clean C54-TiSi2(001), surface Ti atom (bonded to 6 Si, and to N of the adsorbate; 0.1 Å below the adsorbate-free surface's top heavy atom) beside adsorbed atomic N, surface concentration Γ = 0.64 nm⁻² by PBEsol ΔSCF on r²SCAN+rVV10 geometries (remark: its lab check passed, but had no case like this; the thin slab distorts; the surface is metastable, as it has a lower form; its calibration, in a metal, may not carry over) => core-level Ti 2p3/2 binding energy (from the Fermi level, calibrated to one measured line) 453.86 eV
monoclinic HfO2(001) between TiN(111) electrodes, Ti atom (bonded to 3 N at 2.04 to 2.07 Å and 1 Hf at 2.87 Å; in the electrode's outer plane) in a stack by PBEsol ΔSCF on r²SCAN geometries (remark: atoms' shifts narrowly missed their lab check; one small model of the interface) => core-level Ti 2p3/2 binding energy (from the Fermi level, calibrated to one measured line) 454.54 eV, core-level Ti 2p binding-energy shift (relative to the mean line inside the electrode) -1.10 eV, initial-state part of the Ti 2p shift (relative to the mean line inside the electrode) -1.12 eV, final-state (screening) part of the Ti 2p shift (relative to the mean line inside the electrode) 0.02 eV
bare TiN(100), surface Ti atom (bonded to 5 N, and to N of the adsorbate; 0.1 Å below the adsorbate-free surface's top heavy atom) beside intact adsorbed NMe3, coverage 0.86 per nm² by r²SCAN ΔSCF on r²SCAN+rVV10 geometries (remark: its lab check passed, but had no case like this; its calibration, in a metal, may not carry over) => core-level Ti 2p3/2 binding energy (from the Fermi level, calibrated to one measured line) 454.91 eV
hydroxylated anatase TiO2(001) at a terminal OH coverage of 4.7 nm⁻², surface Ti atom (bonded to 4 O, and to S of the adsorbate; 1.5 Å below the adsorbate-free surface's top heavy atom) beside the adsorbed product of the step OH* + EtSH → SEt* + H2O, surface concentration Γ = 0.78 nm⁻² by PBEsol ΔSCF on r²SCAN+rVV10 geometries (remark: its lab check passed, but had no case like this; the real surface's full reconstruction is left out; its calibration, in a metal, may not carry over; the product may have lower forms; less sure for a transition metal in a compound) => core-level Ti 2p3/2 binding energy (from the vacuum level of the adsorbate-free surface, calibrated to one measured line) 462.41 eV
TiN(111)/orthorhombic Hf0.5Zr0.5O2/TiN(111) stack with 5.6 additional O atoms per nm², mean line of the regular Ti atoms inside the electrode in a stack by r²SCAN ΔSCF (remark: one small model of the interface; the oxide has a head-to-head domain wall) => core-level Ti 2p3/2 binding energy (from the Fermi level, calibrated to one measured line) 455.15 eV